| compound | space group | system | functional | remark | result |
|---|---|---|---|---|---|
| HI* dissociation step to H* + I* on RhAl(110), Al/Rh termination, 4.9 I per nm² precoverage | - | surface cell area 1.01 nm² | RPBE//rev-vdW-DF2 | an adsorbed state may be short-lived; a lower path, on which other bonds change too, may exist; the reactant is unbound in this method, so this means little | barrier height from the adsorbed reactant to the transition state 0.60 eV |
| bixbyite In<sub>2</sub>O<sub>3</sub> | Ia-3, No. 206 | substitutional cadmium on the indium site, charge +1, spin 1, on the In site with 6 O at a mean 2.19 Å, about C2 symmetry, nucleus: Cd with 6 O at 2.15 to 2.36 Å, part of the defect, 2.34 Å from the atom with the most spin | PBEsol on HSE06 geometries | a lower, rearranged state exists | spin density integrated over the atom's Voronoi cell 0.111 electrons |
| amorphous In-Ga-Zn oxide (In:Ga:Zn = 2:1:1) | - | O atom (bonded to 2 In and 1 Ga; to 3 In and 1 Ga without the defect; 2.70 Å from the defect) at an O vacancy holding two H (charge 0; as two H on metals; the missing O was bonded to 3 In; nearest metals In at 1.9 Å, In at 2.1 Å, In at 2.3 Å, In at 3.1 Å and Ga at 3.4 Å) | DFT-r2SCAN | such values missed their lab check; a learned potential made the glass | ¹⁷O NMR quadrupolar coupling parameter C_Q 3.77 MHz; quadrupolar asymmetry parameter η<sub>Q</sub> 0.57 |
| TiN(100) surface without adsorbates | - | one impact of a neutral 25 eV Xe atom, θ = 0°, impact parameters 1.08 Å to the topmost N and 1.12 Å to Ti 0.2 Å below the top, T = 0 K, depth z positive into the slab from the highest host atom, z < 0 above it | r²SCAN molecular dynamics | one trajectory, not a mean | projectile's kinetic energy 1.3 fs into the simulation 25.04 eV; projectile's kinetic energy 11.6 fs into the simulation 25.05 eV; projectile's kinetic energy 22.3 fs into the simulation 24.93 eV; projectile's kinetic energy 33.1 fs into the simulation 23.93 eV; projectile's kinetic energy 44.4 fs into the simulation 19.19 eV; projectile's kinetic energy 55 fs into the simulation 10.19 eV |
| chlorine incorporated in place of oxygen in an amorphous oxide of In, Ga and Zn in the atomic ratio 4:2:3 | - | at the oxygen site whose three bonds to indium measured 2.10, 2.11 and 2.18 Å before defect formation | HISS | a learned potential made the glass; not checked against measurements; one site in one model; may include the glass's own relaxation; includes a lasting rearrangement of the glass | (+/-) CTL below the CBM -0.68 eV |
| Al(CH3CH(CH2)CH3)3 adsorbed on Al/Sc-terminated Al3Sc(111) precovered with 5.4 I per nm² | - | surface cell area 2.03 nm² | RPBE//rev-vdW-DF2 | the same calculation in rev-vdW-DF2 missed its lab check on clean surfaces; it binds differently on the clean surface | ΔE<sub>ads</sub> relative to the clean surface (positive = weaker adsorption) 0.33 eV |
| a-InGaO (In:Ga = 1:5) | - | O atom (bonded to 3 In and 1 Ga at 2.06 to 2.26 Å), pristine, quenched model 8 | HSE06 on r²SCAN geometries | such values missed their lab check; a learned potential made the glass; the sign means little, as η is near 1 | ¹⁷O NMR quadrupolar coupling parameter C_Q -2.08 MHz |
| diamond (C) | - | substitutional antimony atom, charge 0, spin 1/2, about C3v symmetry, nucleus: C with 4 C at 1.52 to 1.57 Å, 2.58 Å from the atom with the most spin, mean of 3 alike | DD-PBE0 on HSE06 geometries | the cell is far too small for this state | isotropic ¹³C hyperfine coupling constant 36.3 MHz; dipolar ¹³C hyperfine coupling constant T (A∥ = a<sub>iso</sub> + 2T) -0.16 MHz; spin density integrated over the atom's Voronoi cell 0.017 electrons |
| Sr single atom + V_Se(top) in free-standing 1T-HfSe<sub>2</sub> monolayer | - | - | rev-vdW-DF2 on r²SCAN+rVV10 geometries | not checked against measurements; may not be converged; assumes that the spin changes freely | through-layer migration barrier for an atom landing on the upper face, relative to its landing site 2.95 eV; through-layer migration barrier for an atom landing on the lower face, relative to its landing site 2.68 eV |
| initially bare Mo(110), then modified (added Br: 4.8 per nm²) | - | recoil ejection of MoBr from the surface, kick along the outward normal to the group MoBr as a whole with ligands that it shared with its neighbours, which has 10 Mo-Mo and 2 Br-Mo bonds to the surface and whose Mo lies 2.13 Å below the highest atom, 0.84 nm² cell at 0 K | r²SCAN+rVV10 on r²SCAN geometries | the same calculation in r2SCAN missed its lab check on differences between elements' cohesive energies | energy to remove a neutral MoBr fragment to infinity without any relaxation 9.04 eV |
| solution-phase oxidation by HO<sub>2</sub>⁻ of the Si–Si linkage in Si(OH)<sub>3</sub>–SiH(SiH<sub>3</sub>)<sub>2</sub> (a cluster mimicking silicon, with water as solvent) | - | 3 extra explicit H2O, [etchant] = 1 M, multistep oxidation pathway | LC-ωPBE-D3(BJ)/SMD//B3LYP-D4 | this method missed its lab check | ΔG of the reactant complex vs. separated reactants (25 °C) -17.7 kJ/mol; ΔG‡(TS1) vs. separated reactants (Si–O formation, 25 °C) 23.7 kJ/mol; Gibbs free energy of the intermediate (adduct) relative to the separated reactants at 25 °C 6.6 kJ/mol; relative Gibbs energy of TS2 at 25 °C (forming Si-O, breaking Si-Si and O-O, transferring H, separated reactants = 0) 43.0 kJ/mol; G(product complex) − G(separated reactants) at 25 °C -528.0 kJ/mol |
| Zn-doped GaAlAs<sub>2</sub> (P-4m2, 6.25% of Ga sites substituted, 6.8×10²⁰ cm⁻³) | - | ordered alloy, neutral dopants in a periodic supercell, undoped r2SCAN lattice parameters, without SOC | LAK on r²SCAN geometries | not checked against measurements | E<sub>V</sub> − E<sub>F</sub> 0.179 eV; ε<sub>c</sub> − ε<sub>F</sub> 1.967 eV |